Compound & Case & Method & Remark & Shift of the electron barrier (positive if the effective work function rises) [eV] \\
\hline
O-substituted N site in an a-HfO$_2$ stack with TiN(111) electrodes on both sides and 5.2 more O per square nanometre & 1.1 Å into the electrode, measured from interface 1, bonded to 6×Ti, 8.6×10¹³/cm² & DFT-r2SCAN & one site in one model; the oxide holds a little charge at the Fermi level; only its sign was checked against measurements & 0.01 \\